DFT results

crystal  symmetry  theory  remark  energy relative to the Pbcn structure [meV/atom]
cotunnite-type MgH2  -  WC  doubtful: it includes the strain energy of another functional's geometry  54.00
alpha-quartz GeO2  P3_221  revPBE+D3  -  42.57
HT-clinoenstatite MgSiO3  -  MACE-MPA-0 (machine-learned potential)  -  1.51
AlTaO4  Cmmm  WC  doubtful: it includes the strain energy of another functional's geometry  48.22
cubic TiO2  Fm-3m  GFN1-xTB (tight binding)  -  407.1
ZrO2  P42/nmc  rigid-ion Morse (force field)  doubtful  71.55